{"formula": "Y₂In(111) surface", "sg": "Pnma, orthorhombic", "xc": "DFT-r2SCAN", "work function [eV]": 2.98}
{"formula": "Gd2Hg", "sg": "I4/mmm", "case": "(001) surface", "xc": "DFT-r2SCAN", "work function [eV]": 3.26}
{"formula": "Ta₂Mn(102) surface", "sg": "I4/mmm, tetragonal", "case": "nonmagnetic calculation", "xc": "DFT-r2SCAN", "work function [eV]": 4.42}
{"formula": "ZrVMo(001) surface", "sg": "Imma, orthorhombic", "xc": "DFT-r2SCAN", "work function [eV]": 3.63}
{"formula": "Ca₄Ni₂CuC₅(100) surface", "sg": "C2/m, monoclinic", "case": "nonmagnetic calculation", "xc": "DFT-r2SCAN", "work function [eV]": 2.57}
{"formula": "Zr4TaAl3", "sg": "I4/mcm", "case": "(321) surface", "xc": "DFT-r2SCAN", "work function [eV]": 3.95}
{"formula": "Sc₄TaN₅(312̄) surface", "sg": "C2/m, monoclinic", "xc": "r²SCAN+rVV10", "work function [eV]": 2.24}
{"formula": "Ce₂Ni₂Zn(001) surface", "sg": "Immm, orthorhombic", "xc": "DFT-r2SCAN", "work function [eV]": 2.34}
{"formula": "Hf2CAs", "sg": "P63/mmc", "case": "(10-12) surface", "xc": "DFT-r2SCAN", "work function [eV]": 3.69}
{"formula": "V", "sg": "Im-3m", "case": "(211) surface", "xc": "DFT-r2SCAN", "work function [eV]": 3.94, "expt.": "V (Im-3m): work function = 4.1 eV (W0 in W = W0 + alpha T, extrapolated to 0 K, thermionic emission)"}
{"formula": "Pt₃CuZn₄(101) surface", "sg": "I4/mmm, tetragonal", "xc": "DFT-r2SCAN", "work function [eV]": 4.53}
{"formula": "Ni₅Al₃(221) surface", "sg": "Cmmm, orthorhombic", "case": "nonmagnetic calculation", "xc": "DFT-r2SCAN", "work function [eV]": 4.89}
{"formula": "BaPt₃Au₂(112̄1) surface", "sg": "P6/mmm, hexagonal", "xc": "DFT-r2SCAN", "work function [eV]": 4.28}
{"formula": "HfGa(101) surface", "sg": "Pbcm, orthorhombic", "xc": "DFT-r2SCAN", "work function [eV]": 4.21}
{"formula": "Y₂GeAs(111) surface", "sg": "Cmcm, orthorhombic", "xc": "DFT-r2SCAN", "work function [eV]": 3.53}
{"formula": "Y2AgHg", "sg": "Fm-3m", "case": "(331) surface", "xc": "DFT-r2SCAN", "work function [eV]": 3.28}